DFT results

* Zn2SeTe (Pmm2, orthorhombic), Te_{Zn}× defect (next to 4 Te), 24-atom cell: GGA-PBEsol computed energy separation between the highest filled and lowest empty states 0.000 eV